With DFT-LDA, we obtain for Ti2Sn (P63/mmc) ((0001)-plane biaxial strain: -3%) a density of states within about 0.2 eV of the Fermi energy of 0.577 states/eV per atom, a strain-induced change in total energy of 37.74 meV per atom and an avg. in-plane stress (+ = tension) of -11.78 GPa.